According to rev-vdW-DF2//r2SCAN+rVV10, SiI4 adsorbed on the fluorinated α-Al2O3(0001) surface with a bridging F density of 15.3 nm⁻² (coverage 0.73 per nm², intact) (remark: not checked against measurements) has a ΔE_ads (negative means binding) of -0.38 eV.

According to ωB97M-V//r2SCAN+rVV10, the reaction Mg* + 2 Cl* + 2 C2H6(g) → Mg vacancy + Mg(C2H5)2(g) + 2 HCl(g) at a top Mg atom (originally bonded to 5 Cl) on MgCl2(10-14) (1.56 nm² cell) (remark: r2SCAN+rVV10 missed its lab check on which materials etch) has an energy of the overall reaction per atom removed of 8.28 eV.

According to RPBE//r2SCAN+rVV10, the reaction N(surface) + 3 HF(g) → 3 F(surface) + NH3(g) on initially clean β-Si3N4(10-10) with 1.5 N/nm² replaced by F (3 F per N) (1.32 nm² cell) (remark: not checked against measurements; a rebuilt layer, which a real surface needn't reach) has a coverage-averaged reaction energy, 0 → this coverage of -6.92 eV and a mean energy change of the reaction on going from 0.8 nm⁻² to this coverage of -5.26 eV.

According to LAK on r2SCAN geometries, an H atom (neighbours Zn at 1.78 Å (which has 4 O); nearest O at 2.09 and 2.16 Å) with the most spin in its sphere at interstitial H (charge 0; as H on metal; nearest metals Zn at 1.8 Å, Ga at 2.6 Å, Zn at 2.8 Å, In at 2.8 Å and In at 3.1 Å) in a-InGaZnO (In:Ga:Zn = 4:2:3) (remark: a learned potential made the glass; the structure isn't a minimum in HSE06; this form is never the stable one in HSE06) has a s-like net spin within the atom's PAW radius of 0.261 electrons.